Calculated properties

We ran r2SCAN on tetragonal IrNi3 (I4/mmm, No. 139) and found that its elastic stiffness C11 is 324 GPa, its elastic stiffness C12 is 204 GPa, its elastic stiffness C13 is 195 GPa, its elastic stiffness C33 is 349 GPa, its elastic stiffness C44 is 149 GPa and its elastic stiffness C66 is 160 GPa. When monoclinic CoNa2Cl2F2 (C2/m, No. 12) is calculated with r²SCAN+U, the magnetisation μ0M is 0.29 T. When YFe4Al8 (I4/mmm) is calculated with r2SCAN, the mean atomic volume is 14.6 Å3/atom. When La2Ni2Ga3 (C2/m) is calculated with r2SCAN, the width of the hyperbolic region is 0.00 eV and the average interband contribution to Im(ε) in the 800–2500 nm range is 41. We ran HSE06 on Rb2Ga2O(BO3)2 (P21/c) and found that its computed minimum direct band gap is 5.62 eV and its computed E_gap with SO coupling is 5.62 eV. We ran r2SCAN on trigonal IrGaCaO6 (P-31c, No. 163) and found that its largest sphere-integrated spin magnetic moment is 0.66 Bohr magnetons. We ran r2SCAN on YTi2Si4 (Immm) and found that its Y 4d PDOS at EF (states/eV/Y atom) is 0.36, its Ti 3d PDOS at EF (states/eV/Ti atom) is 1.06 and its Si 3p PDOS at EF (states/eV/Si atom) is 0.14. We ran r2SCAN on PdZnIn (Cmcm) and found that its unscreened Drude plasma frequency ħω_p is 6.30 eV, its smallest eigenvalue of the unscreened plasma frequency tensor is 5.09 eV, its lowest plasmon energy is 12.33 eV, its plasmonic quality factor −ε1/ε2 at 633 nm is 0.29, its solar absorptance of an opaque sample is 32 % and its visible transmittance T_vis at a film thickness of 10 nm is 25 %. When monoclinic PdHoLaTe3 (P2_1/m, No. 11) is calculated with r²SCAN+rVV10, the nearest-neighbour bond length d(Pd–Te) is 2.71 Å, the nearest-neighbour bond length d(Ho–Te) is 2.93 Å and the nearest-neighbour bond length d(La–Te) is 3.17 Å. We ran r2SCAN on hexagonal Am2Ge (P-62m, No. 189) and found that its formation energy from the elements is -0.62 eV/atom. We ran r2SCAN on tetragonal Mn2Ba2S5 (P4/mmm, No. 123) and found that its formation energy from the elements is -1.54 eV/atom. When orthorhombic ZnIr2Ta (Pmmm, No. 47) is calculated with r2SCAN, the computed E_gap with SO coupling is 0.00 eV. We ran r²SCAN+rVV10 on monoclinic UCe2Cs2S6 (C2/m, No. 12) and found that its net magnetic moment μ is 0.36 μ_B/atom. We ran r2SCAN on CoGe4 (P3121) and found that its average Co Bader charge is -0.26 e and its average Ge Bader charge is 0.06 e. When monoclinic Ti5InSe8 (C2/m, No. 12) is calculated with r2SCAN, the In 5s PDOS at EF (states/eV/In atom) is 0.013, the In 5p PDOS at EF (states/eV/In atom) is 0.15, the Ti 3d PDOS at EF (states/eV/Ti atom) is 0.84 and the Se 4p PDOS at EF (states/eV/Se atom) is 0.060. When tetragonal ordered In0.5Ga0.5S (I4/mcm, No. 140) is calculated with r2SCAN, the mean In Bader volume is 24.5 Å^3, the mean Ga Bader volume is 12.1 Å^3 and the mean S Bader volume is 27.7 Å^3. We ran r2SCAN on orthorhombic Pd5LaSi2 (Immm, No. 71) and found that its real part of the dielectric function at 633 nm is -4.5 and its Im(ε) at 633 nm is 19. We ran r²SCAN+rVV10 on trigonal Ga2GeBr6Cl2 (P-3, No. 147) and found that its energy above the ground-state hull is 38 meV per atom, its E_coh is 2.87 eV/atom and its density ρ is 3.56 g/cm³. When L12 Mn3Sb (Pm-3m) is calculated with r2SCAN, the real part of the dielectric function at 633 nm is 3.8 and the Im(ε) at 633 nm is 16. We ran r²SCAN shifted to the HSE06 gap on monoclinic UMgSrO5 (C2/c, No. 15) and found that its n(0) is 1.88, its clamped-ion dielectric permittivity ε(∞) is 3.52, its refractive index n (λ = 589 nm) is 1.92, its double refraction at long wavelengths is 0.045, its birefringence at a wavelength of 589 nm is 0.040 and its Abbe number Vd is 31. When monoclinic ZnPb2O2Br2 (C2/m, No. 12) is calculated with r²SCAN+rVV10, the electron effective mass parallel to the layers is 0.33 m_e, the electron density-of-states effective mass is 0.78 m_e, the effective conduction band density of states (300 K) is 1.7e+19 cm⁻³, the energy separation to the next conduction band is 0.59 eV, the hole effective mass is 0.93 m_e and the in-plane hole effective mass is 0.82 m_e. When orthorhombic Y3SeS2 (Immm, No. 71) is calculated with r2SCAN, the elastic stiffness C11 is 150 GPa, the elastic stiffness C12 is 27.0 GPa, the elastic stiffness C13 is 102 GPa, the elastic stiffness C22 is 230 GPa, the elastic stiffness C23 is 27.2 GPa and the elastic stiffness C33 is 151 GPa. When orthorhombic GaScMgS4 (Imma, No. 74) is calculated with r2SCAN, the electron effective mass is 0.28 m_e. When triclinic Ti6Bi7YO24 (P1, No. 1) is calculated with r2SCAN, the hole effective mass at 4° from the b axis is 2.8 m_e and the hole effective mass at 4° from the a axis is 18 m_e.